Computed values

When tetragonal Ru$_{2}$LaAs$_{2}$ (space group I4/mmm) is calculated with r2SCAN meta-GGA, the lowest principal resistivity ρ$_{min}$ at 300 K (phonon scattering only) is 43.24 uOhm cm.